r2SCAN+rVV10 gives a surface O atom (bonded to Ir, and to C of the adsorbate; 0.8 Å above the adsorbate-free surface's top heavy atom) beside intact adsorbed pyrrole on p(2×2)-O/Ir(111) (0.25 ML, fcc hollow) (surface coverage 0.98 nm⁻²) (remark: a bond of the surface opens) a r(O-Ir) of 2.05 Å and an O–C(ads) bond length of 1.34 Å.